| Crystal | Symmetry | System | Theory | Remark | Result | observed |
|---|---|---|---|---|---|---|
| MnO | No. 166 | -3.6% biaxial strain in the (0001) plane, other dimensions held | MACE-MPA-0 (machine-learned potential) | doubtful | energy relative to the unstrained cell 38.63 meV/atom; mean in-plane stress, positive in tension -15.27 GPa | - |
| La2PbTiO6 | No. 146 | - | LAK | - | median energy of the optical transitions 6.750 eV | - |
| Zr2Ti2Ru3N7 | No. 160 | -0.5% biaxial strain in the (0001) plane | r2SCAN+SOC | - | density of states within about 0.4 eV of the Fermi level 0.300 states/eV per atom | - |
| La2Si2O7 | C2/m | - | r²SCAN | - | density 4.588 g/cm³; mean distance to the nearest neighbour 1.772 Å; lattice constant a 7.262 Å; lattice constant b 9.484 Å; lattice constant c 4.772 Å; β of the conventional cell 100.8 ° | La2Si2O7 (type G (pseudo-orthorhombic, P21/n), P21/c): density = 4.61 g/cm³ (powder, 293 K, pycnometer) |
| Sr2Pt4AgBi3 | No. 115 | - | r²SCAN | - | density of states within about 0.2 eV of the Fermi level 0.414 states/eV per atom | - |
| TaRuCoAl | No. 47 | - | r²SCAN | - | net magnetic moment 0.25 μB per atom | - |
| beta1-Cu3Al | - | +1% uniaxial strain along [111] | EAM (force field) | - | energy relative to the unstrained cell 0.748 meV/atom; uniaxial stress, positive in tension 1.963 GPa | - |
| Mg2AlSi2 | Immm | - | r2SCAN+D3(BJ) | - | density of states within about 0.2 eV of the Fermi level 0.307 states/eV per atom | - |
| CoCu5Ni2 | No. 139 | - | r²SCAN | - | elastic constant C13 158.4 GPa; elastic constant C33 217.8 GPa; elastic constant C44 108.1 GPa; largest spin moment on one atom 1.863 μB; Poisson's ratio (Hill average) 0.334; longitudinal speed of sound in a polycrystal 5.366 km/s | - |
| HfTi2SSe5 | P3m1 | - | r²SCAN | - | density of states within about 0.2 eV of the Fermi level 0.150 states/eV per atom | - |
| PuCu2Si2 | No. 139 | - | GGA-PBEsol | - | net magnetic moment 0.00 μB per atom | - |
| RuPd5 | No. 12 | -1.6% uniaxial strain along [100] | r²SCAN | - | longest distance from Pd to its first shell of neighbours 2.804 Å; mean transverse strain 0.564 % | - |